Simulation summary

## C1 Ga2 O1 (P3m1, No. 156)
MACE-MPA-0 (machine-learned potential) results
shear modulus (Hill average): 50.02 GPa
Young's modulus (Hill average): 131.3 GPa
elastic constant C11: 190.3 GPa
elastic constant C12: 87.59 GPa
elastic constant C13: 69.37 GPa
elastic constant C33: 214.5 GPa

## Fe (Fm-3m, No. 225)
MEAM (force field) results
shear modulus (Hill average): 42.90 GPa
Young's modulus (Hill average): 118.8 GPa
elastic constant C11: 193.4 GPa
elastic constant C12: 162.0 GPa
elastic constant C44: 81.80 GPa
Poisson's ratio (Hill average): 0.385
measured: Fe (Im-3m): shear modulus 81.6 GPa (293 K), Young's modulus 210 GPa (welded), Poisson's ratio 0.293 (293 K, soft)

## Ag1 O4 Sr2 (I4/mmm, No. 139)
SevenNet-l3i5 (machine-learned potential) results
shear modulus (Hill average): 43.42 GPa
Young's modulus (Hill average): 113.8 GPa
elastic constant C11: 166.0 GPa
elastic constant C12: 64.01 GPa
elastic constant C13: 56.98 GPa
elastic constant C33: 216.1 GPa

## Al1 In2 N1 P2 (P3m1, No. 156)
GGA-PBEsol results
remark: doubtful
shear modulus (Hill average): 29.13 GPa
Young's modulus (Hill average): 78.61 GPa
elastic constant C11: 124.6 GPa
elastic constant C12: 75.01 GPa
elastic constant C13: 54.63 GPa
elastic constant C33: 166.3 GPa

## Al3 Ga1 In2 P6 (P31m, No. 157)
PET-MAD-S 1.6 (machine-learned potential) results
shear modulus (Hill average): 40.91 GPa
Young's modulus (Hill average): 103.9 GPa
highest zone-centre vibration of the computed cell: 412.8 cm⁻¹
energy of mixing from InAlP2 and GaAlP2 in the P3m1 structure: -4.993 meV/atom
Poisson's ratio (Hill average): 0.269
Vickers hardness (empirical estimate): 6.177 GPa

## Ge1 Hf2 N4 (Pm, No. 6)
PET-OMAD-S (machine-learned potential) results
shear modulus (Hill average): 28.84 GPa
Young's modulus (Hill average): 80.68 GPa
highest zone-centre vibration of the computed cell: 875.5 cm⁻¹
Poisson's ratio (Hill average): 0.399
longitudinal speed of sound in a polycrystal: 4.718 km/s
transverse speed of sound in a polycrystal: 1.937 km/s

## LiSbSeS (Cc)
PET-OMat-S (machine-learned potential) results
shear modulus (Hill average): 13.68 GPa
Young's modulus (Hill average): 32.81 GPa
highest zone-centre vibration of the computed cell: 278.4 cm⁻¹
Poisson's ratio (Hill average): 0.199
longitudinal speed of sound in a polycrystal: 2.933 km/s
transverse speed of sound in a polycrystal: 1.798 km/s

## Ga1 In2 La3 Pt3 (Amm2, No. 38)
PET-MAD-S 1.6 (machine-learned potential) results
shear modulus (Hill average): 35.23 GPa
Young's modulus (Hill average): 92.52 GPa
highest zone-centre vibration of the computed cell: 157.8 cm⁻¹
energy of mixing from LaPtIn and LaPtGa in the P-62m structure: -3.472 meV/atom
Poisson's ratio (Hill average): 0.313
longitudinal speed of sound in a polycrystal: 3.539 km/s